formula	space group	theory	E$_{form}$ [eV atom⁻¹]
TlFe$_2$AuCl$_8$	P$\bar{1}$, #2	r2SCAN+U+rVV10	-0.90
K2Dy(CO3)(PO4)	P21/m	r2SCAN	-2.57
La$_5$Ni$_5$Zn$_2$	C2/m, #12	r2SCAN	-0.26
Y$_4$(Te$_4$O$_{10}$)(SO$_4$)$_4$	P$\bar{1}$, #2	r2SCAN	-2.10
Ca$_4$Cu$_3$Am$_2$O$_8$Cl$_4$	I4/mmm, #139	r2SCAN+U+rVV10	-2.48
La$_6$InSn$_2$	P$\bar{6}$2m, #189	r2SCAN	-0.67
Li2Ba2TeO6	R-3m	r2SCAN	-2.28
TaW$_5$	C2/m, #12	r2SCAN	-0.08
PrNiGe	Pnma, #62	r2SCAN	-0.69
Sr$_2$UHfP$_4$	P2/m, #10	r2SCAN	-1.37
Y5Ni2Te2	Cmcm	r2SCAN+rVV10	-0.90
Y$_2$Ru$_3$Ga	P6$_3$/mmc, #194	r2SCAN	-0.45
Cs2SrPbF6	Fm-3m	r2SCAN	-3.18
SrAc3Fe4O12	Amm2	r2SCAN+U	-2.69
K2UBr5	Pnma, orthorhombic	r2SCAN+U	-1.95
SrPdZn	P6$_3$/mmc, #194	r2SCAN	-0.57
Au$_5$In$_4$Ge	P1, #1	r2SCAN	-0.16
La$_2$AuZnGe$_2$	Pmm2, #25	r2SCAN	-0.86
La$_2$Mg$_3$Ni$_2$Ga	Cm, #8	r2SCAN	-0.33
Nb$_2$CuSi$_2$	Immm, #71	r2SCAN	-0.55
Zr$_4$ZnGa	I422, #97	r2SCAN	-0.35
YMg$_{14}$Ga	Amm2, #38	r2SCAN	-0.04
AgVS$_2$	P6$_3$/mmc, #194	r2SCAN	-0.81
YSc5Ni2	Cmcm	r2SCAN	-0.16
K$_3$Ce$_3$PaS$_8$	R$\bar{3}$m, #166	r2SCAN+rVV10	-2.08
Li$_5$BiO$_5$	C2/m, #12	r2SCAN	-1.77
Ag7Sb9O25	R3m	r2SCAN	-1.16
Sr$_7$EuIr$_2$O$_{12}$	R32, #155	r2SCAN	-2.55
Sc$_2$AlSn$_2$	Immm, #71	r2SCAN	-0.46
Sr$_2$PtSn$_3$	Fmmm, #69	r2SCAN	-0.75
La$_3$CSb	Cmcm, #63	r2SCAN+rVV10	-0.73
Sr$_2$LaSb$_2$	P$\bar{3}$m1, #164	r2SCAN+rVV10	-1.12